Q: What does BEEF-vdW give for tetragonal MnRh$_{4}$NiGa$_{2}$ (space group P4/mmm, No. 123)?
A: The mean density of states in a window of roughly ±0.4 eV centred on E$_{F}$ is 0.732 states/eV per atom, the spin polarisation in the vicinity of the Fermi level is -3.73 % and the maximum local spin moment is 3.536 Bohr magnetons.

Q: What does r2SCAN give for orthorhombic Pt$_{9}$Ge$_{5}$As (space group Cmcm, No. 63) (far pair)?
A: The mean density of states in a window of roughly ±0.4 eV centred on E$_{F}$ is 0.365 states/eV per atom and the pairwise interaction energy ΔE$_{int}$ (positive = repulsive) is 0.042 eV.

Task: estimate the HSE03 result for the neutral iridium vacancy (site 1 of 3) in tetragonal Sr$_{2}$Ir$_{4}$AlGe$_{3}$ (space group P$\bar{4}$m2, No. 115) (30-atom cell).
Answer: mean density of states in a window of roughly ±0.4 eV centred on E$_{F}$ 0.416 states/eV per atom

Q: What does r2SCAN give for Pb substituting for In (12-fold site) in CaPt2In7 (space group Fmmm) (1 in 21)?
A: The mean density of states in a window of roughly ±0.4 eV centred on E$_{F}$ is 0.335 states/eV per atom.

Q: What does mBEEF give for a neutral zirconium antisite on the hafnium site in monoclinic ordered YHf$_{0.5}$Zr$_{0.5}$N$_{2}$ (space group P2/m, No. 10) (32-atom cell)?
A: The mean density of states in a window of roughly ±0.4 eV centred on E$_{F}$ is 0.225 states/eV per atom.

Task: estimate the r2SCAN result for tetragonal Sc$_{2}$Ti$_{2}$Ni$_{7}$Pd$_{5}$ (space group I$\bar{4}$2m, No. 121).
Answer: mean density of states in a window of roughly ±0.4 eV centred on E$_{F}$ 0.727 states/eV per atom and mixing enthalpy with respect to P4/mmm ScTiPd$_{6}$ and P4/mmm ScTiNi$_{6}$ 48.37 meV/atom

Task: estimate the HSE06 result for the neutral boron interstitial in trigonal Ti$_{3}$ZnCN (space group P$\bar{3}$m1, No. 164) (48-atom cell).
Answer: mean density of states in a window of roughly ±0.4 eV centred on E$_{F}$ 0.321 states/eV per atom

Task: estimate the PBEsol result for rhombohedral BaMo$_{6}$Te$_{8}$ (space group R$\bar{3}$, No. 148) (remark: doubtful: the average over energy may be far from the value at the Fermi level itself, and can even change the other way).
Answer: mean density of states in a window of roughly ±0.4 eV centred on E$_{F}$ 0.330 states/eV per atom

Q: What does r2SCAN give for the neutral niobium vacancy (next to 14 Nb) in tetragonal Nb$_{5}$Au$_{2}$ (space group I4/mmm, No. 139) (35-atom cell)?
A: The mean density of states in a window of roughly ±0.4 eV centred on E$_{F}$ is 0.915 states/eV per atom.

Q: What does r2SCAN+rVV10 give for the neutral palladium vacancy (next to 2 Al and 10 Pd) in cubic Pd$_{7}$Al (space group Fm$\bar{3}$m, No. 225) (32-atom cell)?
A: The mean density of states in a window of roughly ±0.4 eV centred on E$_{F}$ is 1.078 states/eV per atom.

Task: estimate the MS-PBEl result for BaSr2FeSn2O9 (space group P-3m1).
Answer: mean density of states in a window of roughly ±0.4 eV centred on E$_{F}$ 0.165 states/eV per atom, spin polarisation in the vicinity of the Fermi level -20.66 % and maximum local spin moment 2.543 Bohr magnetons

Task: estimate the r2SCAN+D3(BJ)-ATM+SOC result for monoclinic Y$_{7}$Ga$_{3}$N$_{2}$ (space group P2/m, No. 10).
Answer: mean density of states in a window of roughly ±0.4 eV centred on E$_{F}$ 0.387 states/eV per atom

Task: estimate the LDA result for trigonal Ba$_{3}$ScZr$_{2}$O$_{9}$ (space group P$\bar{3}$m1, No. 164).
Answer: mean density of states in a window of roughly ±0.4 eV centred on E$_{F}$ 0.588 states/eV per atom

Q: What does PBEsol give for a neutral Te vacancy in In2AlTe4 (space group I-42m) (28-atom cell) (remark: doubtful: it relaxed to a cell whose proportions differ from the given one's by over 8%)?
A: The mean density of states in a window of roughly ±0.4 eV centred on E$_{F}$ is 0.240 states/eV per atom.

Task: estimate the SOGGA result for a silver substitutional on silicon in trigonal titanium disilicide (space group P3$_{2}$12, No. 153) (1 in 18).
Answer: mean density of states in a window of roughly ±0.4 eV centred on E$_{F}$ 0.527 states/eV per atom

Q: What does r2SCAN give for hexagonal Sr$_{5}$InGa$_{5}$ (space group P$\bar{6}$m2, No. 187)?
A: The mean density of states in a window of roughly ±0.4 eV centred on E$_{F}$ is 0.514 states/eV per atom.

Q: What does HSE06 give for a gold substitutional on ruthenium in rhombohedral Ru$_{2}$FeAl (space group R$\bar{3}$m, No. 166) (1 in 16)?
A: The mean density of states in a window of roughly ±0.4 eV centred on E$_{F}$ is 0.348 states/eV per atom, the net μ$_{spin}$ per cell is 0.093 Bohr magnetons and the maximum local spin moment is 3.578 Bohr magnetons.

Task: estimate the HSE06 result for CaSc2In3 (space group P4/mmm).
Answer: mean density of states in a window of roughly ±0.4 eV centred on E$_{F}$ 0.496 states/eV per atom

Q: What does PBEsol give for a neutral Al vacancy (site 3 of 5) in La2GaAl7 (space group P4mm) (30-atom cell) (remark: doubtful: the average over energy may be far from the value at the Fermi level itself, and can even change the other way)?
A: The mean density of states in a window of roughly ±0.4 eV centred on E$_{F}$ is 0.458 states/eV per atom.

Q: What does PBEsol give for a germanium substitutional on tin in tetragonal Ba$_{2}$Au$_{7}$Sn (space group P$\bar{4}$m2, No. 115) (1 in 4) (remark: doubtful: it relaxed to a cell whose proportions differ from the given one's by over 8%)?
A: The mean density of states in a window of roughly ±0.4 eV centred on E$_{F}$ is 0.365 states/eV per atom.

Q: What does r2SCAN give for tetragonal Ni$_{11}$SbGe$_{4}$S$_{16}$ (space group I$\bar{4}$m2, No. 119)?
A: The mean density of states in a window of roughly ±0.4 eV centred on E$_{F}$ is 0.726 states/eV per atom.

Q: What does r2SCAN+D3(BJ) give for a bismuth substitutional on selenium (site 1 of 3) in orthorhombic TaW$_{3}$Se$_{6}$Te$_{2}$ (space group Pmm2, No. 25) (2.78% Bi)?
A: The mean density of states in a window of roughly ±0.4 eV centred on E$_{F}$ is 0.302 states/eV per atom.

Task: estimate the HSEsol result for monoclinic ScTe$_{2}$ (space group C2/m, No. 12).
Answer: mean density of states in a window of roughly ±0.4 eV centred on E$_{F}$ 0.269 states/eV per atom

Task: estimate the optB88-vdW result for a neutral Ta vacancy (site 2 of 3) in Ta3CrAl2C2 (space group P3m1) (32-atom cell).
Answer: mean density of states in a window of roughly ±0.4 eV centred on E$_{F}$ 0.481 states/eV per atom